First-principles data

Sn2Au3Sb (C2/c, #15) was studied in r²SCAN, where its enthalpy of formation equals -0.05 eV atom⁻¹. Within MS2, Li2KAs (Pmmn, #59) (remark: doubtful: it includes the strain energy of another functional's geometry) is found to have an enthalpy of formation of -0.63 eV atom⁻¹. Within SevenNet-0 (machine-learned potential), In4BiLa3O12 (Pm, #6) is found to have an enthalpy of formation of -2.26 eV atom⁻¹. Within vdW-DF3-opt1, ordered In0.5Al0.5Bi (I-42d, #122) (remark: doubtful: it includes the strain energy of another functional's geometry) is found to have an enthalpy of formation of 0.05 eV atom⁻¹. Within MACE-MPA-0 (machine-learned potential), Ru4Ir4Ni (I4/mmm) is found to have an enthalpy of formation of 0.02 eV atom⁻¹. K3Cs3Te2SSe3 (R3, #146) was studied in r²SCAN, where its enthalpy of formation equals -1.09 eV atom⁻¹. Within LDA, RbCuFCl2 (I4/mcm) (remark: doubtful: it includes the strain energy of another functional's geometry) is found to have an enthalpy of formation of -1.60 eV atom⁻¹. Within GGA-PBEsol, Ni6In2N (Fm-3m) is found to have an enthalpy of formation of -0.18 eV atom⁻¹. BaCa3La2Nb2O12 (Pm) was studied in HSE, where its enthalpy of formation equals -3.14 eV atom⁻¹. Within GGA-PBEsol, Zn6Pt3Sr2 (P-62m, #189) is found to have an enthalpy of formation of -0.46 eV atom⁻¹. A 2D sheet of SrS2O6 (strontium dithionate) (R3, #146) (1L) was studied in SevenNet-0+D3(BJ) (machine-learned potential), where its enthalpy of formation equals -1.83 eV atom⁻¹. VGeO4 (I41md) was studied in GGA-PBEsol, where its enthalpy of formation equals -2.05 eV atom⁻¹.